DFT results

compound  system  functional  remark  adsorption energy relative to that on the clean surface (positive = destabilized) [eV]
Ru(dmpd)2 adsorbed on Ru(0001) precovered with 7.5 NH per nm²  1.59 nm² cell, dmpd: 2,4-dimethylpentadienyl  RPBE//rev-vdW-DF2  the same calculation in rev-vdW-DF2 missed its lab check on clean surfaces; the layer has a lower arrangement that the search missed; it binds differently on the clean surface  0.42
CH2 adsorbed on Mo(110) precovered with 1.7 C6H6 per nm²  1.75 nm² cell  r2SCAN+rVV10//rev-vdW-DF2  the same calculation in rev-vdW-DF2 missed its lab check on clean surfaces; the clean surface's cell may differ in width  -0.03